First-principles data

* (101)-oriented alpha-cristobalite SiO2 with 4.9 Q3 Si-OH surface sites per nm², band of the antisymmetric C-H stretch of CH2 bonded to C and Mo (mixed with the antisymmetric C-H stretch of CH3 bonded to C; one mode per cell) at the reacting site after the step O-MoCl4* + AlEt3 → O-MoEtCl3* + AlEt2Cl (earlier: MoCl5 binds at O-H and loses Cl as HCl), 1.6 nm² per periodic cell: r2SCAN+rVV10 (remark: such values missed their lab check in r2SCAN+rVV10; the product may have lower forms) harmonic vibrational frequency 3130 cm⁻¹, anharmonicity-corrected wavenumber (Morse model) 3001 cm⁻¹, harmonic wavenumber with deuterium substituted for hydrogen 2321 cm⁻¹
* β-Si3N4(0001) with 6.0 NH2 and 6.0 NH per nm², band of the C-C stretch of CH2 bonded to two C (mixed with the bend of CH bonded to two C and Ru; C-C stretch of CH bonded to two C and Ru; one mode per cell) at the reacting site after the step Ru(chd)(CO)3 → Ru(chd)(CO)2* + CO (chd = 1,3-cyclohexadiene), 1.5 nm² cell: GGA-PBEsol (remark: such values missed their lab check in r2SCAN+rVV10; the product may have lower forms) harmonic vibrational frequency 874 cm⁻¹